DFT results

crystal & symmetry & method & remark & result \\
\hline
In₀.₃₇₅Ga₀.₆₂₅As₀.₃₇₅Sb₀.₆₂₅/InₓAl₁₋ₓAs (x = 0.1875) heterojunction on InP(001) & - & HSE06 with spin–orbit coupling & - & conduction band offset of In₀.₁₈₇₅Al₀.₈₁₂₅As with respect to In₀.₃₇₅Ga₀.₆₂₅As₀.₃₇₅Sb₀.₆₂₅ 0.364 eV; valence band offset of In₀.₃₇₅Ga₀.₆₂₅As₀.₃₇₅Sb₀.₆₂₅ with respect to In₀.₁₈₇₅Al₀.₈₁₂₅As 1.03 eV; calculated Eg(In₀.₃₇₅Ga₀.₆₂₅As₀.₃₇₅Sb₀.₆₂₅) 0.362 eV; calculated Eg(In₀.₁₈₇₅Al₀.₈₁₂₅As) 1.75 eV \\
CaF₂(110) grown on Cu₂GeSe₃(010) & - & r²SCAN+rVV10 with HSE06 band edges & - & valence band offset of CaF₂ with respect to Cu₂GeSe₃ -5.54 eV; conduction band offset of CaF₂ with respect to Cu₂GeSe₃ 3.47 eV \\
tetragonal LaCo₁₁Al₂ & I4̄2m & DFT-r2SCAN & - & formation energy per atom -0.1 eV atom⁻¹ \\
BiOF(001) grown on WO₃(001) & - & r²SCAN+rVV10 with HSE06 band edges & - & valence band offset of BiOF with respect to WO₃ 1.25 eV; conduction band offset of BiOF with respect to WO₃ 3.79 eV \\
BeS(110) with a MgCl₂(0001) overlayer & - & r²SCAN+rVV10 & - & work per unit area to separate the interface into two free surfaces 0.166 J/m2; shortest interfacial contact distance 3.47 Å; interfacial dipole -0.0375 eV \\
hexagonal CuBeAlSi₂S₇ & P6₁ & DFT-r2SCAN & - & formation energy per atom -0.8 eV atom⁻¹ \\
BaSnO₃(100) with an AuSn(101̄0) overlayer, coincidence cell 3 & - & r²SCAN+rVV10 & - & shortest interfacial contact distance 2.19 Å; interfacial dipole 0.344 eV \\
Os/GaSb(110) stack & - & DFT-r2SCAN & - & interfacial energy 1.50 J/m2 \\
cubic CdS(110) with a ZnTe(110) overlayer & - & r²SCAN+rVV10 & - & work per unit area to separate the interface into two free surfaces 1.06 J/m2; shortest interfacial contact distance 2.32 Å; interfacial dipole -0.0653 eV \\
orthorhombic Ti₃OsB₄ & Pmmm & DFT-r2SCAN & - & shear modulus 231 GPa; Young's modulus 538 GPa \\
SrZrO₃/4H-SiC & - & dielectric-dependent PBE0 & a learned potential made the glass & calculated insulator bandgap Eg 5.60 eV \\
Amm2 KNbO3(100) on Pm-3m BaSnO3(100) & - & r²SCAN+rVV10 with HSE06 band edges & - & valence band offset of KNbO₃ with respect to BaSnO₃ -1.05 eV; conduction band offset of KNbO₃ with respect to BaSnO₃ -0.343 eV \\